crystal	symmetry	system	method	result
AlSc3N4	Cmmm	+1% uniaxial strain parallel to [001]	CHGNet 0.3.0 (machine-learned potential)	ΔE vs. the undeformed cell 0.715 meV atom⁻¹; applied uniaxial stress (σ > 0 for tension) 1.863 GPa
GeSiO4	P21	-0.75% biaxial strain in the (001) plane	PBE	ΔE vs. the undeformed cell 0.501 meV atom⁻¹; average in-plane stress (tensile positive) -0.393 GPa